First-principles data

Crystal; Symmetry; System; Method; Remark; Result
a-SiO2 with OH coverage of 4.1 nm⁻²; -; "C atom (in C12H33HfN4; bonded to 3 H and N; C-N 1.44 Å; one of 3 alike) of reacted Hf(NEtMe)4 (turned into C12H33HfN4 (with H from the slab, on O)), coverage = 0.69/nm2"; r2SCAN+rVV10; "one small patch, and a learned potential made the glass; the surface is metastable, as it has a lower form; other products may be lower"; "C-H bond length (min) 1.09 angstrom; longest C–H bond length 1.10 angstrom; vertical distance above the highest heavy atom of the adsorbate-free surface 0.7 angstrom"
the reaction MoO2Br2* → MoOBr2* + O* on Mo(110) precovered with 23.2 B per nm²; -; 1.12 nm² cell; rev-vdW-DF2; this method missed its lab check on clean surfaces' barriers; "ETS − E(gas-phase reactant) -1.67 eV; change in transition-state energy from the clean surface, with both energies relative to the gas 3.41 eV"
zircon-type HfSiO4; -; P atom occupying a Si lattice site (PSi), net spin moment: 0 μB for charge -1, 1 μB for charge -2; HSE06; "it has rearranged away from the named sites; one charge is never the lowest (negative U); such values missed their lab check"; "reorganization energy in charge state -1, from the optimized geometry of charge state -2 2.46 eV; Huang-Rhys parameter for charge state -1, from the relaxed geometry of charge state -2 57; effective harmonic phonon energy of the q = -1 potential energy curve in the -1/-2 configuration coordinate diagram 40 meV; effective harmonic phonon energy of the q = -2 potential energy curve in the -1/-2 configuration coordinate diagram 39 meV; PL band width W(0 K) for hole capture by the -2 state 0.65 eV"
zincblende GeSi; -; Au atom occupying a Si lattice site (AuSi), ordered cell, defect charge -1, defect density 1e20 cm⁻³, scattering by free carriers not included; r2SCAN + T-matrix and Boltzmann transport; "this method missed its lab check on dopants that give free carriers; rough, as its electronic state depends on the k-points; the real, disordered material conducts heat much less well; sensitive to a small gap between the defect's levels"; "mean defect scattering rate of 0.5 THz phonons 0.20 ns⁻¹; mean defect scattering rate of 1 THz phonons 6.1 ns⁻¹; mean defect scattering rate of 1.5 THz phonons 360 ns⁻¹; mean defect scattering rate of 2 THz phonons 200 ns⁻¹; mean defect scattering rate of 3 THz phonons 110 ns⁻¹; mean defect scattering rate of 4 THz phonons 92 ns⁻¹"
amorphous InGaZnO4 of low density (4.75 g/cm³); -; "Zn atom (bonded to 4 O; 2.27 Å from the defect) at interstitial H (charge -1; as a hydroxyl; nearest metals Zn at 2.3 Å, Ga at 2.3 Å, In at 2.6 Å, In at 2.8 Å and In at 2.8 Å)"; HSE06 on r2SCAN geometries; "such values missed their lab check; a learned potential made the glass; it may ionize in a larger cell; metals trap two of the electrons, and in HSE06 such forms are almost never as stable as charge +1; includes a lasting rearrangement of the glass"; ⁶⁷Zn quadrupolar coupling constant C_Q 20.3 MHz
a-InGaZnO (In:Ga:Zn = 4:2:3); -; hydroxyl's H at interstitial H (charge +1); HSE06 on r2SCAN geometries; "such values missed their lab check, which had only other elements; a learned potential made the glass; some sites aren't minima in HSE06; some sites include a lasting rearrangement of the glass"; "site-averaged ²H NMR quadrupolar coupling magnitude C_Q (23 sites) 0.229 MHz; smallest ²H NMR quadrupolar coupling magnitude C_Q in a set of 23 sites 0.135 MHz; max. absolute ²H QCC (C_Q, 23 sites) 0.301 MHz; SD (1σ) of abs(C_Q) for ²H over 23 sites 0.049 MHz; ²H C_Q magnitude (mean of the 6 sites on O bonded to 2 In and 1 Zn) 0.208 MHz; size of the quadrupole coupling C_Q of ²H (mean over the 3 sites where its O is bonded to 3 In) 0.254 MHz"
bare Ru(0001); -; "reaction RuO4 → RuO3* + O* at a full inhibitor layer of hexafluoroacetylacetone (enol) (bound by Hhfac → C5HO2F6* + ½ H2; 2.5 per nm²), 1.57 nm² cell, gas at 10 Pa"; transition-state theory on r2SCAN+rVV10; "not checked against measurements; from a constrained structure, not a true saddle; the rate leaves out the wait in a deeper state, so may be far too fast; the top may be a constrained point on the way into the layer; with estimated vibrations"; "Ea(from adsorbed state, 250 °C) in the Arrhenius rate law 0.63 eV; log10 of the forward prefactor in s⁻¹ at 250 °C, with the adsorbed state as the initial state 12.1; log10 k_fwd (k_fwd in s⁻¹, adsorbed reactant) at 250 °C 6.0; lg of the reactive collision probability at the surface at 250 °C -6.7"
zircon (ZrSiO4); -; missing Zr atom (VZr), charge +1, spin 1/2, about C1 symmetry, nucleus: O with 1 Si at 1.70 Å and 1 Zr at 2.38 Å, with the most spin; r2SCAN on HSE06 geometries; the state is in doubt; "oxygen-17 quadrupole coupling constant (QCC) -13.4 MHz; site spin magnetisation (Voronoi-cell integration) 0.811 electrons"
Ti3SiC2; P63/mmc; Al on Ti's site, the lowest of the inequivalent sites; r²SCAN; not checked against measurements; dissolution energy of Al with elemental bulk Al and Ti as reference states 2.33 eV
a-InGaZnO (In:Ga:Zn = 1:3:6); -; "Zn atom (bonded to 4 O; 2.54 Å from the defect) at interstitial H (charge +1; as a hydroxyl; nearest metals Zn at 2.5 Å, Zn at 2.7 Å, In at 2.7 Å, Zn at 2.7 Å and Ga at 2.8 Å)"; r²SCAN; "such values missed their lab check; a learned potential made the glass; includes a lasting rearrangement of the glass"; "⁶⁷Zn quadrupolar coupling constant C_Q 23.1 MHz; quadrupolar asymmetry 0.60"
B-substituted AlN in the zinc blende structure, with a B cation site fraction of 8.33%; -; 0 GPa, Al44B4N48 quasirandom supercell, single configuration; LDA; the same calculation in HSE06 missed its lab check; calculated E_gap (counting any defect levels) 3.1 eV
gas-phase dissociation Si(tBu)Cl3⁺ → Si(tBu)Cl2 + Cl⁺; -; -; ωB97M-V//ωB97X-D3(BJ); not checked against measurements; dissociation energy at 0 K 8.42 eV